Calculated properties

Within HSE06 on r²SCAN geometries, an O atom (bonded to 1 Ga and 3 Zn; 3.45 Å from the defect) at an O vacancy (charge +2; the missing O was bonded to 1 Ga and 2 Zn; nearest metals Zn at 1.9 Å, Zn at 2.0 Å, Ga at 2.2 Å, Zn at 3.3 Å and Ga at 3.5 Å) in a-InGaZnO4 at a low density of 5.24 g/cm³ (remark: such values missed their lab check; a learned potential made the glass) is found to have a quadrupole coupling C_Q of ¹⁷O of 1.81 MHz.